Computed values

KTaO3 (potassium tantalum oxide) (Pm-3m, cubic) by DD-r2SCANH with spin-orbit coupling → DD-r2SCANH minimum direct gap minus fundamental gap 0.57 eV
AlGaCu2Te4 (I-4, tetragonal) by the Wannier-Mott model (on r2SCAN's masses and permittivity) → a_exc (Wannier-Mott) 64.2 angstrom, Wannier-Mott exciton binding energy 0.011 eV
AcPb2SrO6 (Imm2, orthorhombic) by PBE → net magnetic moment μ 0.00 μB/atom
Al2CsOF5 (I-4m2, tetragonal), temperature: 300 by PET-MAD, anharmonic (SCPH), static frequency at 300 K, on a structure that the potential relaxed and DFT didn't → static SCPH frequency of the lowest zone-center optical mode at 300 K using an MLIP 70 cm⁻¹